Calculated properties

## Ba2SrPbTeS3 in Pm, No. 6
PBEsol results
remark: doubtful
reciprocal of the direction-averaged inverse hole effective mass: 0.577 m₀

## Ra4SO3 in C2/m, No. 12
HSE06 results
reciprocal of the direction-averaged inverse hole effective mass: 1.044 m₀
alloy formation enthalpy from the P63/mmc parent compounds RaO and RaS: 75.73 meV per atom

## CaIn2Te4 in Cccm, No. 66
r²SCAN results
reciprocal of the direction-averaged inverse hole effective mass: 0.458 m₀

## KGaSiSeS3 in P1, No. 1
AM05 results
remark: doubtful
reciprocal of the direction-averaged inverse hole effective mass: 1.629 m₀

## KNa2PO3S in Cm, No. 8
PBEsol results
remark: doubtful
reciprocal of the direction-averaged inverse hole effective mass: 3.532 m₀

## Rb4H4TeSSe2 in Cm, No. 8
r²SCAN+D3(BJ)-ATM+SOC results
reciprocal of the direction-averaged inverse hole effective mass: 0.932 m₀

## CdZn4SSe4 in I-4m2, No. 119
PBEsol results
reciprocal of the direction-averaged inverse hole effective mass: 0.235 m₀
Voigt–Reuss–Hill shear modulus: 25.86 GPa
polycrystalline Young's modulus (Hill): 68.42 GPa
elastic modulus C11: 106.0 GPa
elastic modulus C12: 32.58 GPa

## ordered AlAs0.25Sb0.75 in R3m, No. 160
TASK results
reciprocal of the direction-averaged inverse hole effective mass: 0.251 m₀

## La2Y2TeSe3At4 in Cm, No. 8
HSE06+D3(BJ) results
reciprocal of the direction-averaged inverse hole effective mass: 0.457 m₀
alloy formation enthalpy from the Cm parent compounds La4TeSe3At4 and Y4TeSe3At4: 10.23 meV per atom

## ordered Sc0.2Ga0.8N in I-4m2, No. 119
SCAN results
reciprocal of the direction-averaged inverse hole effective mass: 0.734 m₀

## In2BAl2N5 in R3m, No. 160
PBEsol results
reciprocal of the direction-averaged inverse hole effective mass: 0.515 m₀

## ZnAlSiN3 in P21, No. 4
vdW-DF-cx results
reciprocal of the direction-averaged inverse hole effective mass: 1.157 m₀

## NiC2N2SeS in Cm, No. 8
optB88-vdW results
reciprocal of the direction-averaged inverse hole effective mass: 0.738 m₀
highest spin magnetic moment among all atomic sites: 1.282 μ_B

## CsAgSe in P63/mmc
BEEF-vdW results
reciprocal of the direction-averaged inverse hole effective mass: 0.133 m₀

## Ba2SrAl2AsP3 in Cm
HSE06 results
remark: doubtful
reciprocal of the direction-averaged inverse hole effective mass: 0.410 m₀

## LiTaRuSi in F-43m
rMS-RPBEl results
reciprocal of the direction-averaged inverse hole effective mass: 0.607 m₀

## NaYPoTe in R-3m, No. 166
r²SCAN results
reciprocal of the direction-averaged inverse hole effective mass: 0.309 m₀

## SrCoS2O8 in C2/m, No. 12
LDA+U results
remark: doubtful
reciprocal of the direction-averaged inverse hole effective mass: 4.234 m₀

## AgMg2GaS4 in I-42m, No. 121
LDA results
remark: doubtful
reciprocal of the direction-averaged inverse hole effective mass: 0.724 m₀

## InScB2N4 in I-42m, No. 121
PBEsol results
remark: doubtful
reciprocal of the direction-averaged inverse hole effective mass: 1.416 m₀

## GeBi2Te4 in R3m
optB88-vdW results
reciprocal of the direction-averaged inverse hole effective mass: 0.361 m₀

## SnN3Cl in P21/m, No. 11
WC results
reciprocal of the direction-averaged inverse hole effective mass: 0.608 m₀

## Rb2SCl4I2 in I4/mmm, No. 139
r²SCAN results
reciprocal of the direction-averaged inverse hole effective mass: 0.253 m₀

## ordered Sc0.2In0.8N in I-4m2, No. 119
PBEsol results
remark: doubtful: the gap is so narrow that the bands may be inverted
reciprocal of the direction-averaged inverse hole effective mass: 0.550 m₀